Calculations on an O atom (bonded to 1 In, 1 Ga and 1 Zn at 1.79 to 2.05 Å) in amorphous InGaZnO4 (cooled at 3 K/ps) (defect-free, quenched sample 2) with DFT-r2SCAN (remark: such values missed their lab check; a learned potential made the glass) yield a ¹⁷O QCC (C_Q) of 4.48 MHz and a η (EFG) of 0.59.